[Au(C2O4)(H2O)2]⁺ in aqueous solution, square planar, singlet, ligand bound by 2 carboxyl O; ligand, in any protonation state: oxalate by B3LYP-D4/C-PCM with 12 explicit outer waters -> mean Au–O_carboxyl distance 1.994 Å, average gold–water bond length 2.008 Å, n_HB donated to outer-shell waters 4, H-bond count with outer waters (solute as acceptor) 2